* Sc2ZrZn3 (P4/mmm): r2SCAN reflectance trough wavelength 460 nm, reflectivity at the bottom of the spectral dip 48 %
* Ti2MoAl (Fm-3m, #225): r2SCAN reflectance trough wavelength 420 nm, reflectivity at the bottom of the spectral dip 51 %
* Nb2CSe2 (R-3m, #166): r2SCAN+rVV10 reflectance trough wavelength 530 nm, reflectivity at the bottom of the spectral dip 35 %
* V4MnFe3 (P4/mmm, #123): r2SCAN reflectance trough wavelength 570 nm, reflectivity at the bottom of the spectral dip 47 %
* ScAg3In (Cmcm, #63): r2SCAN reflectance trough wavelength 450 nm, reflectivity at the bottom of the spectral dip 48 %
* BaAu2Bi2 (P21/m, #11): r2SCAN+rVV10 reflectance trough wavelength 570 nm, reflectivity at the bottom of the spectral dip 47 %
* Cs2TlF6 (Fm-3m, #225): r2SCAN reflectance trough wavelength 430 nm, reflectivity at the bottom of the spectral dip 0.0 %
* NbCo7 (Fm-3m, #225): r2SCAN reflectance trough wavelength 530 nm, reflectivity at the bottom of the spectral dip 58 %
* ScGeSe (P4/nmm, #129): r2SCAN reflectance trough wavelength 520 nm, reflectivity at the bottom of the spectral dip 38 %
* Sr3Mn2RhO9 (P-3m1, #164): r2SCAN+U reflectance trough wavelength 420 nm, reflectivity at the bottom of the spectral dip 13 %
* CeMg (P4/mmm, #123): r2SCAN reflectance trough wavelength 500 nm, reflectivity at the bottom of the spectral dip 51 %
* Sc2CuAg3 (P4mm, #99): r2SCAN reflectance trough wavelength 720 nm, reflectivity at the bottom of the spectral dip 46 %